1. Rh adatom on the Al-terminated (210) surface of CsCl-type RhAl, unreconstructed surface, lowest-energy termination: GGA-PBEsol (remark: the same calculation in r2SCAN missed its lab check on pure metals' adatoms; a lower path may exist) energy barrier to migration at right angles to [001] 2.58 eV, total activation energy of diffusion (E_form + E_mig), direction perpendicular to [001], stoichiometric crystal at 300 °C 3.26 eV
2. α-Al2O3 in R-3c, Ga migration by the interstitial mechanism, path: the lowest for long-range travel, charge +1: GGA-PBEsol (remark: not checked against measurements) migration energy barrier 1.76 eV